Calculated properties

Compound; Symmetry; Case; Method; Remark; Result
(100) LaPd2Sb2 surface; P4/nmm, tetragonal; film thickness 9.2 Å; DFT-r2SCAN; -; DOS within ~0.2 eV of EF 0.466 states/eV per atom
Mg2SSe; P-4m2; Cl substituting for Se, 1 in 8; PET-OMat-S (machine-learned potential); -; substitutional energy 0.11 eV
(11-20) NiCo2Si6 surface; P-3m1, trigonal; film thickness 5.6 Å; DFT-PBEsol; -; γ_surf 1.89 J m⁻²
InTe; I4/mcm; (101) surface, 5.4 Å film; DFT (LDA); -; ionisation energy 4.83 eV
AlOF; Pmmn, orthorhombic; two-dimensional structure, 3-layer; PBE0@PBE; -; computed Eg (direct) 8.109 eV
PbSi5; C2/m, monoclinic; -; PET-OMat-S (machine-learned potential); -; ΔHf 0.20 eV atom⁻¹
orthorhombic SiP2; Pbam, orthorhombic; two-dimensional structure, 1-layer-thick film; DFT (LDA); -; hole effective mass mh* harmonically averaged over directions 1.817 m_e
(11-20) ordered Mg0.5Cd0.5Te surface; P3m1, trigonal; film thickness 6.8 Å; HSE06@PBE; -; computed Eg (direct) 2.990 eV
(100) ordered GaAs0.4Sb0.6 surface; Imm2, orthorhombic; film thickness 6.3 Å; HSEsol; -; computed band gap 0.63 eV
Y2Ga2AlInN6; P1; -; DFT-PBE; -; ΔHf -0.81 eV atom⁻¹
TaTi3Si3Ge; Pmm2; -; r2SCAN+rVV10; -; DOS within ~0.4 eV of EF 0.520 states/eV per atom
full-Heusler NbFe2Al; Fm-3m; -; DFT-PBE; -; average volume per atom 13.0 A^3/atom
ordered Zr0.5Ti0.5Se2; P2/m, monoclinic; two-dimensional structure, 1-layer-thick film; DFT (LDA); doubtful; DOS within ~0.2 eV of EF 0.179 states/eV per atom
triclinic Mg2B2O5; -; N_{O} defect (site 1 of 5), 10% N substitution; DFT-PBE; -; total spin magnetic moment of the cell 1 μB
Cd2SSe; P4/mmm; -; DFT-PBEsol; -; "unit-cell edge length a 3.900 Å; c 5.519 Å; crystallographic density Dx 6.643 g/cm^3; average nearest-neighbour interatomic distance 2.758 Å; shortest interatomic distance 2.758 Å"
(010) TaWMo surface; Fmm2, orthorhombic; film thickness 9.2 Å; DFT-PBEsol; -; DOS within ~0.2 eV of EF 0.739 states/eV per atom
(001) MoGe surface; P2_13, cubic; film thickness 5.0 Å; MACE-MPA-0 (machine-learned potential); -; γ_surf 1.42 J m⁻²
LuNbO4; I41/amd; (110) surface, 10.1 Å film; DFT-PBE; -; electron affinity 3.54 eV
InAlO3; R3c; (11-20) surface, 10.4 Å film; DFT-PBE; -; ionisation energy 6.62 eV
PtGa4; Ccce; (110) surface, 10.1 Å film; rev-vdW-DF2; -; DOS within ~0.2 eV of EF 0.352 states/eV per atom
(001) W2Re surface; Fmmm, orthorhombic; film thickness 19.8 Å; DFT-PBEsol; doubtful: it includes the strain energy of another functional's geometry; γ_surf 3.67 J m⁻²
RhCuAl4; I422; -; DFT-PBEsol; -; "unit-cell edge length a 5.979 Å; c 4.996 Å; crystallographic density Dx 5.102 g/cm^3; average nearest-neighbour interatomic distance 2.539 Å; shortest interatomic distance 2.498 Å"
(100) NbAs2 surface; C2/m, monoclinic; film thickness 4.1 Å; PET-MAD-S 1.6 (machine-learned potential); -; γ_surf 1.10 J m⁻²
Si2P2S; Cmc2_1, orthorhombic; -; DFT-PBEsol; -; ΔHf -0.27 eV atom⁻¹